First-principles data

At the r2SCAN+rVV10 level, MgBe3C8 (Immm, no. 71) shows an electron band mass of 0.35 m₀.
According to RPA@r2SCAN, ScRhNiCd (F-43m) has a ΔEf of -0.48 eV atom⁻¹.
At the HSE06+D3(BJ) level, Nb2TiSnS8 (P-1, no. 2) ([001] axis strained uniaxially by +3%) shows an electronic density of states near the Fermi level (within about 0.4 eV) of 0.326 states/eV per atom, a strain energy of 6.174 meV/atom and a uniaxial tensile stress (negative in compression) of 3.452 GPa.
At the DFT (r2SCAN) level, RbReCl6 (R-3) shows a net spin moment of 0.25 Bohr magnetons per atom.
According to hybrid DFT (HSE06), Sn2S3Se (Ima2) (-3% biaxial strain in the (001) plane, other dimensions held) has a calculated Eg^dir of 1.361 eV.
According to DFT (r2SCAN), TiCuB (Cmcm) has a ΔEf of -0.64 eV atom⁻¹.
At the DFT (r2SCAN) level, RbAlSi (P63/mmc, no. 194) (in the KAlSi lattice) (remark: without LO-TO splitting) shows a highest phonon wavenumber at q = 0 (without LO–TO splitting) of 448 1/cm.
According to optB88-vdW, Yb3LuCo8 (P-4m2, no. 115) (remark: 4f moments left out) has a net spin moment of 0.49 Bohr magnetons per atom.
According to DFT (PBEsol), Ba2PBr (R-3m, no. 166) (remark: doubtful) has a hole eff. mass (directional harmonic avg.) of 1.222 m₀.
At the hybrid DFT (HSE06) level, TaTiC2 (P4/mmm, no. 123) shows an electronic density of states near the Fermi level (within about 0.2 eV) of 0.233 states/eV per atom and an average electron speed at the Fermi level of 8.711 10⁵ m/s.
According to GFN1-xTB (tight binding), Si3C (P3m1, no. 156) (under 10 GPa) has an electronic density of states near the Fermi level (within about 0.2 eV) of 0.139 states/eV per atom.
At the optB86b-vdW level, ScInN2 (R-3m, no. 166) (+2.4% isotropic strain within the (0001) plane) shows a strain energy of 17.27 meV/atom and a ⟨σ∥⟩ (tension positive) of 9.350 GPa.
According to PBEsol+DMFT, ZnTaVO6 (P1) (+3% biaxial strain in the (001) plane) has a calculated Eg of 2.57 eV.
According to DFT (r2SCAN), Sr2N2H (C2/c, no. 15) (remark: without LO-TO splitting) has a highest phonon wavenumber at q = 0 (without LO–TO splitting) of 1256 1/cm.
According to DFT (r2SCAN), InFeCl6 (P-1, no. 2) (remark: doubtful) has a hole eff. mass (directional harmonic avg.) of 1.563 m₀.
At the PBEsol+DMFT level, ZrCoZn (Cmcm, no. 63) shows a highest long-lived on-site d-electron moment in the paramagnetic (PM) phase of 0.098 μ_B, a largest equal-time local magnetic moment of any d shell of 1.409 μ_B and a QP mass enhancement of 1.173.
According to r2SCAN+D3(BJ), CdIn2SiO6 (R3) has a relative permittivity εr (electronic contribution, averaged over directions) of 4.192, a polarization-averaged long-wavelength refractive index of 2.047 and a Δn (ne − no) of -0.055.
According to r2SCAN+D3(BJ), SbNS2F6 (C2/m, no. 12) (under 3 GPa) has a lowest zone-centre optic mode frequency (negative when imaginary) of 74.33 1/cm.
At the DFT (PBEsol) level, Cu2In4SbPTe4 (C222, no. 21) shows a modulus of rigidity (Hill average) of 21.98 GPa, a Hill Young's modulus EH of 57.72 GPa, a Voigt-Reuss-Hill Poisson ratio ν_VRH of 0.313, a longitudinal sound speed in the polycrystalline material of 3.720 km s⁻¹, a S-wave velocity of the polycrystalline material of 1.941 km s⁻¹ and a θD^el of 208.9 K.
At the DFT (r2SCAN) level, AlZr3 (P-6m2, no. 187) shows a (ρλ)_ab of 11.54 10⁻¹⁶ Ω m² and a (ρλ)_c of 15.06 10⁻¹⁶ Ω m².
At the PBEsol+DMFT level, Ta2Zr3VN6 (P-6m2, no. 187) shows a highest long-lived on-site d-electron moment in the paramagnetic (PM) phase of 0.543 μ_B, a largest equal-time local magnetic moment of any d shell of 1.847 μ_B and a QP mass enhancement of 1.172.
According to HSE03, Sr4SSe3 (P4/mmm) has a lowest zone-centre optic mode frequency (negative when imaginary) of 51.74 1/cm.
According to hybrid DFT (HSE06), Mg2Co3In (Cmmm) (on the lattice of Mg2Rh3In) has a calculated Eg of 0.00 eV.
At the M06 level, TiGeO4 (I-4m2) shows a calculated Eg^dir of 4.778 eV.
At the hybrid DFT (HSE06) level, Cd5HgZn2Se8 (P3m1) shows a calculated Eg of 1.13 eV.
At the DFT (PBEsol) level, CsAuMgTe2 (Cmme, no. 67) (+3% isotropic strain within the (010) plane) shows an atomic volume of 35.6 Å³ per atom.
According to hybrid DFT (HSE06), L10 MnPd (P4/mmm, no. 123) ([110] axis strained uniaxially by -2.25%) has a calculated Eg of 0.00 eV.
At the SCAN level, LiCd2GaS4 (I-42m, no. 121) (remark: doubtful: it includes the strain energy of another functional's geometry) shows a ΔEf of -1.00 eV atom⁻¹.
At the DFT (r2SCAN) level, Cs2Li4AsSb (Pmm2, no. 25) shows an electron band mass of 0.27 m₀.
According to hybrid DFT (HSE06), In3Te (R-3m, no. 166) has a calculated Eg of 0.00 eV.
At the SevenNet-l3i5 (machine-learned potential) level, Ga2AlPAs2 (P3m1, no. 156) (under 8 GPa) shows an atomic volume of 20.5 Å³ per atom.
At the DFT (r2SCAN) level, TaTi2N3 (Amm2, no. 38) shows a λe-ph of 0.918 and an electron MFP at room temperature of 1.818 nm.